First-principles data

B3LYP-D4/C-PCM predicts that the first TS of the aqueous MoO₂(OH)-OMoO₂OH + H₃PO₄ reaction (Mo-O bond breaking, cluster model of MoO₃) (2 further explicit waters, etchant at 1 mol/L, a path on which the metal first binds the new group; at this point: Mo-O forms and H transfer) has a Mo-O distance (bond to the leaving group) of 1.954 Å, a magnitude of the imaginary frequency of 646 cm-1, a Mo-O distance (forming bond) of 2.523 Å and an angle between the forming bond and the bond to the leaving group of 77 degrees.
B3LYP-D4/C-PCM predicts that the TS3 structure on the aqueous-phase pathway for Mo–O scission of MoO₂(OH)-OMoO₂OH (a molecular model of MoO₃) by the H₂PO₄⁻ anion (3 further explicit waters, etchant at 1 mol/L, a path on which the metal first binds the new group; at this point: Mo-O breaks) has a Mo-O distance (bond to the leaving group) of 3.142 Å and a magnitude of the imaginary frequency of 30 cm-1.
ωB97X-D3(BJ) gives the transition state of the gas-phase silylation MoO2(acac)2 + SiH2Cl2 → MoO2(SiHCl2)(acac) + Hacac (singlet path; Hacac: acetylacetone (enol), acac: acetylacetonate) a Mo-O distance (breaking bond) of 2.05 Å, a Mo-O Mayer bond order (breaking bond) of 0.45, a H-Si distance (breaking bond) of 2.29 Å, a H-Si Mayer bond order (breaking bond) of 0.25, a Mo-Si distance (forming bond) of 3.45 Å and a Mo-Si Mayer bond order (forming bond) of 0.18.